Calculated properties

formula & space group & system & functional & result \\
\hline
β-TeO$_3$ & - & temperature: 300 & r2SCAN+rVV10 & lattice thermal conductivity in its best direction at 300 K by the Boltzmann equation in r2SCAN 84.42 W/(m K); mean lattice thermal conductivity with one isotope of each element at 300 K by the Boltzmann equation in r2SCAN 66.37 W/(m K); share of the heat-carrying phonons' scattering that is by four-phonon collisions at 300 K by the Boltzmann equation in r2SCAN 2.0 %; free path beyond which half of the heat is carried at 300 K by the Boltzmann equation in r2SCAN 99.0 nm; lattice thermal conductivity along a at 300 K by the Boltzmann equation in r2SCAN 53.43 W/(m K); lattice thermal conductivity along b at 300 K by the Boltzmann equation in r2SCAN 53.43 W/(m K) \\
zinc-blende ZnS & F-43m & - & r2SCAN meta-GGA & lattice thermal conductivity in its best direction at 300 K by the Boltzmann equation in r2SCAN 36.04 W/(m K) \\
LaZnPO & P4/nmm, no. 129 & - & r2SCAN meta-GGA & lattice thermal conductivity in its best direction at 300 K by the Boltzmann equation in r2SCAN 10.06 W/(m K) \\
ordered Cd$_{0.25}$Zn$_{0.75}$S & P$\bar{4}$3m, no. 215 & - & r2SCAN meta-GGA & lattice thermal conductivity in its best direction at 300 K by the Boltzmann equation in r2SCAN 14.97 W/(m K) \\
NaCaAsO4 & Pnma & - & r2SCAN meta-GGA & lattice thermal conductivity in its best direction at 300 K by the Boltzmann equation in r2SCAN 4.17 W/(m K) \\
SrWN$_3$ & P1, no. 1 & - & r2SCAN meta-GGA & lattice thermal conductivity in its best direction at 300 K by the Boltzmann equation in r2SCAN 9.72 W/(m K) \\
LiBaSb & P6$_3$/mmc, no. 194 & - & r2SCAN+rVV10 & lattice thermal conductivity in its best direction at 300 K by the Boltzmann equation in r2SCAN 3.89 W/(m K) \\
Rb2PtC2 & P-3m1 & - & r2SCAN meta-GGA & lattice thermal conductivity in its best direction at 300 K by the Boltzmann equation in r2SCAN 16.56 W/(m K) \\
ordered Hg$_{0.25}$Zn$_{0.75}$S & Pmn2$_1$, no. 31 & - & r2SCAN meta-GGA & lattice thermal conductivity in its best direction at 300 K by the Boltzmann equation in r2SCAN 4.58 W/(m K) \\
Cu$_2$TiSe$_3$ & C2/m, no. 12 & - & r2SCAN+rVV10 & lattice thermal conductivity in its best direction at 300 K by the Boltzmann equation in r2SCAN 3.26 W/(m K) \\
ScBr2Cl & C2/m & - & r2SCAN+rVV10 & lattice thermal conductivity in its best direction at 300 K by the Boltzmann equation in r2SCAN 2.85 W/(m K) \\
Sr$_2$MgAs$_2$ & Ibam, no. 72 & - & r2SCAN+rVV10 & lattice thermal conductivity in its best direction at 300 K by the Boltzmann equation in r2SCAN 3.28 W/(m K) \\
Ca$_2$AsI & R$\bar{3}$m, no. 166 & - & r2SCAN+rVV10 & lattice thermal conductivity in its best direction at 300 K by the Boltzmann equation in r2SCAN 2.87 W/(m K) \\
ordered Mg$_{0.75}$Zn$_{0.25}$S & Pmn2$_1$, no. 31 & temperature: 300 & r2SCAN+rVV10 & lattice thermal conductivity in its best direction at 300 K by the Boltzmann equation in r2SCAN 14.44 W/(m K); mean lattice thermal conductivity with one isotope of each element at 300 K by the Boltzmann equation in r2SCAN 14.15 W/(m K); share of the heat-carrying phonons' scattering that is by four-phonon collisions at 300 K by the Boltzmann equation in r2SCAN 9.8 %; free path beyond which half of the heat is carried at 300 K by the Boltzmann equation in r2SCAN 89.4 nm; lattice thermal conductivity along a at 300 K by the Boltzmann equation in r2SCAN 14.00 W/(m K); lattice thermal conductivity along b at 300 K by the Boltzmann equation in r2SCAN 12.15 W/(m K) \\
scheelite ZrGeO$_4$ & - & - & r2SCAN meta-GGA & lattice thermal conductivity in its best direction at 300 K by the Boltzmann equation in r2SCAN 15.12 W/(m K); rise in the lattice thermal conductivity in r2SCAN at 300 K with one isotope of each element 2.26 % \\
Zn$_2$InGaO$_5$ & P6$_3$/mmc, no. 194 & - & r2SCAN meta-GGA & lattice thermal conductivity in its best direction at 300 K by the Boltzmann equation in r2SCAN 27.35 W/(m K); rise in the lattice thermal conductivity in r2SCAN at 300 K with one isotope of each element 3.56 % \\
CaSn(BO3)2 & R-3 & - & r2SCAN meta-GGA & lattice thermal conductivity in its best direction at 300 K by the Boltzmann equation in r2SCAN 12.92 W/(m K) \\
dehydroxylated pyrophyllite (Al$_2$Si$_4$O$_{11}$) & P$\bar{1}$, no. 2 & - & r2SCAN+rVV10 & lattice thermal conductivity in its best direction at 300 K by the Boltzmann equation in r2SCAN 12.13 W/(m K); rise in the lattice thermal conductivity in r2SCAN with dispersion forces at 300 K with one isotope of each element 0.27 % \\
ZnCN2 & I-42d & - & r2SCAN meta-GGA & lattice thermal conductivity in its best direction at 300 K by the Boltzmann equation in r2SCAN 7.11 W/(m K) \\
Hg$_3$BeTe$_4$ & I$\bar{4}$2m, no. 121 & temperature: 300 & r2SCAN+rVV10 & lattice thermal conductivity in its best direction at 300 K by the Boltzmann equation in r2SCAN 0.74 W/(m K); mean lattice thermal conductivity with one isotope of each element at 300 K by the Boltzmann equation in r2SCAN 0.68 W/(m K); share of the heat-carrying phonons' scattering that is by four-phonon collisions at 300 K by the Boltzmann equation in r2SCAN 33.7 %; free path beyond which half of the heat is carried at 300 K by the Boltzmann equation in r2SCAN 42.0 nm; lattice thermal conductivity along a at 300 K by the Boltzmann equation in r2SCAN 0.74 W/(m K); lattice thermal conductivity along b at 300 K by the Boltzmann equation in r2SCAN 0.74 W/(m K) \\
MgGa$_2$SiN$_4$ & I$\bar{4}$2m, no. 121 & - & r2SCAN meta-GGA & lattice thermal conductivity in its best direction at 300 K by the Boltzmann equation in r2SCAN 88.99 W/(m K) \\
MgBeS$_2$ & I$\bar{4}$2d, no. 122 & - & r2SCAN meta-GGA & lattice thermal conductivity in its best direction at 300 K by the Boltzmann equation in r2SCAN 25.52 W/(m K) \\
Ca2AsBr & R-3m & - & r2SCAN+rVV10 & lattice thermal conductivity in its best direction at 300 K by the Boltzmann equation in r2SCAN 2.32 W/(m K) \\
MgHgZn$_2$Se$_4$ & I$\bar{4}$2m, no. 121 & - & r2SCAN meta-GGA & lattice thermal conductivity in its best direction at 300 K by the Boltzmann equation in r2SCAN 2.86 W/(m K) \\
LiAlS$_2$ & Pna2$_1$, no. 33 & - & r2SCAN meta-GGA & lattice thermal conductivity in its best direction at 300 K by the Boltzmann equation in r2SCAN 18.48 W/(m K) \\
ordered GaSb$_{0.5}$P$_{0.5}$ & I$\bar{4}$2d, no. 122 & - & r2SCAN+rVV10 & lattice thermal conductivity in its best direction at 300 K by the Boltzmann equation in r2SCAN 28.51 W/(m K) \\
delafossite AgScO2 & R-3m & - & r2SCAN meta-GGA & lattice thermal conductivity in its best direction at 300 K by the Boltzmann equation in r2SCAN 27.54 W/(m K); rise in the lattice thermal conductivity in r2SCAN at 300 K with one isotope of each element 0.57 % \\
HgZnSeS & R3m, no. 160 & - & r2SCAN meta-GGA & lattice thermal conductivity in its best direction at 300 K by the Boltzmann equation in r2SCAN 2.36 W/(m K); rise in the lattice thermal conductivity in r2SCAN at 300 K with one isotope of each element 1.41 % \\
PtGeSe & Pca2$_1$, no. 29 & - & r2SCAN meta-GGA & lattice thermal conductivity in its best direction at 300 K by the Boltzmann equation in r2SCAN 17.17 W/(m K) \\
Rb$_4$HfO$_4$ & P$\bar{1}$, no. 2 & temperature: 300 & r2SCAN meta-GGA & lattice thermal conductivity in its best direction at 300 K by the Boltzmann equation in r2SCAN 0.97 W/(m K); mean lattice thermal conductivity with one isotope of each element at 300 K by the Boltzmann equation in r2SCAN 0.84 W/(m K); share of the heat-carrying phonons' scattering that is by four-phonon collisions at 300 K by the Boltzmann equation in r2SCAN 16.9 %; free path beyond which half of the heat is carried at 300 K by the Boltzmann equation in r2SCAN 11.1 nm; lattice thermal conductivity along a at 300 K by the Boltzmann equation in r2SCAN 0.88 W/(m K); lattice thermal conductivity along b at 300 K by the Boltzmann equation in r2SCAN 0.78 W/(m K) \\
BiCdO$_3$ & R3, no. 146 & - & r2SCAN meta-GGA & lattice thermal conductivity in its best direction at 300 K by the Boltzmann equation in r2SCAN 3.08 W/(m K) \\
ordered Mg$_{0.8}$Zn$_{0.2}$O & C2/m, no. 12 & - & r2SCAN meta-GGA & lattice thermal conductivity in its best direction at 300 K by the Boltzmann equation in r2SCAN 21.17 W/(m K) \\